Task: estimate the r²SCAN+rVV10 result for Pnma Cr3C2(001) on Pnma La2TiO5(100) (remark: this method failed a lab check: work of separation).
Answer: ideal work of separation (W_sep) 1.96 J m⁻²

Q: What does r²SCAN+rVV10 with HSE06 band edges give for the cubic MgSe2 (100)/rock-salt MgO (100) heterojunction?
A: The valence band discontinuity ΔEv (positive if higher in the film) is 0.455 eV and the conduction band discontinuity ΔEc (positive if higher in the film) is -3.57 eV.